Computed values

According to r2SCAN+rVV10+SOC, Cd$_{3}$SeTe$_{2}$ [I-4m2, No. 119] has a calculated smallest valence-to-conduction band gap at the same k-point of 0.766 eV. At the PBE level, NbTaO$_{5}$ [P2/m, No. 10] (+2.25% biaxial strain in the (001) plane, other dimensions held) (remark: doubtful) shows a m$_{h}$* (harmonic average over directions) of 5.834 m₀.